Calculations on Rb$_6$GaBAs$_4$ [C2] with r2SCAN yield an electron band mass of 0.36 m_0. Calculations on alpha-GeS (strained +3.6% in shear between [100] and [010]) with MS2 (remark: doubtful) yield an electron band mass of 0.40 m_0.